Computed values

- bare W(110), reaction [C6H5N]H* + Mo(NtBu)2(NMe2)2 → [C6H5N]Mo(NtBu)2(NMe2)* + HNMe2 (Mo(NtBu)2(NMe2)2 = bis(tert-butylimido)bis(dimethylamido)molybdenum) at a full inhibitor layer of aniline (bound by aniline → C6H6N* + ½ H2; 2.7 per nm²), 1.48 nm² cell: r²SCAN+rVV10 (remark: not checked against measurements) reaction energy (from the separated reactants to the adsorbed products) -1.18 eV, reaction energy (from the separated reactants to the separated products) -0.68 eV
- dried a-SiO<sub>2</sub> with strained, exposed Si sites and 1.4 free OH/nm², reaction Ru(tmm)(CO)3 → Ru(tmm)(CO)2* + CO (Ru(tmm)(CO)3 = tricarbonyl(trimethylenemethane)ruthenium) at a full inhibitor layer of butanethiol (bound by BuSH → C4H9S* + H*; 0.7 per nm²), 1.45 nm² periodic slab model: HSE06-D3(BJ)//r²SCAN+rVV10 (remark: not checked against measurements; one patch of a glass that a learned potential made; the slab has a lower form) reaction energy (from the separated reactants to the adsorbed products) 0.74 eV, reaction energy (from the separated reactants to the separated products) 0.98 eV